{"formula": "Pb3SSe2", "sg": "P-3m1", "case": "biaxial ε_∥ = +1.5%, (0001) plane", "xc": "r2SCAN meta-GGA", "strain normal to the (0001) plane [%]": -1.572}
{"formula": "Ag2AsBiCs4", "sg": "Amm2", "xc": "HSE06 hybrid DFT", "formation energy [eV per atom]": -0.40}
{"formula": "PPd5", "sg": "C2/m", "xc": "r2SCAN meta-GGA", "formation energy [eV per atom]": -0.35}
{"formula": "MnPb2Te4", "sg": "R-3m", "xc": "PBEsol+DMFT", "largest lasting moment of a d shell in the paramagnet [μB]": 3.841, "largest instantaneous moment of a d shell [μB]": 3.957}
{"formula": "O6Sn2Ti", "sg": "P-31c", "xc": "MACE-MPA-0 (machine-learned potential)", "volume [Å³ per atom]": 11.7}
{"formula": "C4F6", "sg": "R-3m", "case": "under 3 GPa pressure", "xc": "M08-SO", "theoretical band gap [eV]": 10.65}
{"formula": "AgIn", "sg": "P6/mmm", "xc": "MS1", "volume [Å³ per atom]": 22.4}
{"formula": "As3BiPu4", "sg": "Pm-3m", "xc": "HSE06 hybrid DFT", "theoretical band gap [eV]": 0.00}
{"formula": "Mg2Cd2ZnO5", "sg": "Cm", "xc": "DFT (PBEsol)", "electron effective mass [electron masses]": 0.19}
{"formula": "BaNa2GeSSe3", "sg": "Cm", "case": "+2% biaxial strain in the (001) plane", "xc": "HSE06 hybrid DFT", "theoretical band gap [eV]": 2.78}
{"formula": "Fe5Mn2Pd", "sg": "Imm2", "xc": "HSE06 hybrid DFT", "remark": "not the ground state; doubtful: the run may have ended in a false, metastable or unconverged electronic or spin state", "density of states within about 0.2 eV of the Fermi level [states/eV per atom]": 0.503, "spin polarisation near the Fermi level [%]": -43.47, "largest spin moment on one atom [μB]": 3.134}
{"formula": "B2 AlIr", "sg": "Pm-3m", "case": "+1.5% [001] uniaxial strain", "xc": "HSE06 hybrid DFT", "theoretical band gap [eV]": 0.00}